zinc telluride [R3m] by optB88-vdW => average electron effective mass 0.08 mₑ; vs experiment: ZnTe (F-43m): electron mass 0.12 m_e (average weighted mass)
Li3VTe4 [P-43m] by DFT (r2SCAN) => average electron effective mass 1.92 mₑ
YCuF6 [R-3m] by PBEsol+SOC (remark: doubtful: the gap is so narrow that the bands may be inverted) => average electron effective mass 0.97 mₑ
GeSi5 [P2/c], biaxial ε∥ = +1%, (001) plane by BEEF-vdW => average electron effective mass 0.29 mₑ
CSe [Pnma] by MS-PBEl => average electron effective mass 1.59 mₑ
Cs3AuGe4 [Pmmn], under uniaxial strain of -1.5% in the [010] direction, other dimensions fixed by DFT (LDA) => average electron effective mass 0.73 mₑ
CdInAsS [R3m] by DFT (r2SCAN) => average electron effective mass 0.06 mₑ
hexaiodobenzene (C6I6), biaxial ε∥ = -2.25%, (001) plane by rVV10 => average electron effective mass 0.56 mₑ
ordered Cd0.75Hg0.25S0.75Se0.25 [Amm2] by DFT (PBEsol) => average electron effective mass 0.05 mₑ
Ba3Lu2Se6 [I4/mmm] by DFT (PBEsol) => average electron effective mass 0.81 mₑ
CsSbTe2 [R3m], under +2.4% shear between [0001] and [11-20] by DFT (r2SCAN) => average electron effective mass 0.16 mₑ
Li12As2BiP [Imm2] by PBEsol+D3(BJ) (remark: doubtful: the gap is so narrow that the bands may be inverted) => average electron effective mass 0.28 mₑ